Within PET-OMat-S (machine-learned potential), cubic PdAgZnGa in F4̄3m is found to have a min. optical phonon freq. at Γ (imag. as negative) of 96.80 cm-1.

Within GFN1-xTB (tight binding), monoclinic In₂Ga₂P₃As in Pm is found to have a mean atomic volume of 24.3 Å3/atom.

Within PBEsol, monoclinic Ir₂Sn₂SeS in Pc (remark: doubtful) is found to have an orientationally averaged effective hole mass (harmonic average) of 0.342 m₀.

Within PET-OMat-S (machine-learned potential), rhombohedral BaMgZn₂ in R3m (+1% [0001] uniaxial strain) is found to have a mean atomic volume of 28.3 Å3/atom.